DFT results

La3Ni4Si2 in C2/m | SevenNet-0 (machine-learned potential) | volume per atom 19.7 Å3/atom
FeCoPt2 in Cm | DFT-PBEsol | N(E) within ~0.2 eV of E_F 0.899 states/eV per atom | average electron speed at the Fermi level 3.226 10⁵ m/s | spin polarisation of the electronic states near the Fermi level -55.60 % | arithmetic mean of the Voigt and Reuss shear moduli 83.55 GPa | E_Hill 224.7 GPa | largest local spin magnetic moment μ_spin 2.914 μ_B
W2Co3Cu2Ni in C2 | SevenNet-0 (machine-learned potential) | formation energy from the elements 0.10 eV per atom
(0001)-oriented CaMg3 surface in P63/mmc, 10.6 Å film | DFT-r2SCAN | average distance from each atom to its closest neighbor 3.265 Å | geometric slab thickness excluding atomic radii 8.299 Å | minimum nearest-neighbour distance 3.187 Å
MnBr2 in P63mc, ultrathin sheet, 3 layers | rev-vdW-DF2 | largest local spin magnetic moment μ_spin 4.405 μ_B | E_MCA (positive: easy axis, negative: easy plane) 0.016 meV atom⁻¹ | magnetocrystalline anisotropy energy per unit film area (positive for an easy axis) 0.183 mJ/m² | orbital contribution to the magnetic moment of the most magnetic element 0.011 μ_B
Ca2TiIr3 in P63/mmc, Sc substituting for Ti, 1 in 6 | DFT-PBEsol | lattice constant a 5.553 Å | c 8.021 Å | average distance from the impurity site to the 6 nearest atoms 2.666 Å | change in average atomic volume 0.803 %
(1 0 0)-oriented InGa2P3 surface in C2/m, 11.9 Å film | DFT (LDA) | E_vac − E_VBM 4.74 eV
(11-20)-oriented Co2MoSi3 surface in R3m, 9.5 Å film | optB86b-vdW | vacuum work function 4.83 eV
(1 0 0)-oriented CaMg2Ir surface in Cmcm, 10.6 Å film | DFT-HSE06 (remark: doubtful: it includes the strain energy of another functional's geometry) | γ_surf 1.04 J m⁻²
Y4SiSeS2 in P2/m | HSE03 | N(E) within ~0.4 eV of E_F 0.296 states/eV per atom
TaMo3Ge4Si4 in Pm | DFT-r2SCAN | N(E) within ~0.4 eV of E_F 0.202 states/eV per atom
(0 0 1)-oriented Hf2Mo2C3 surface in C2/m, 15.6 Å film | HSE12s | calculated E_g 0.00 eV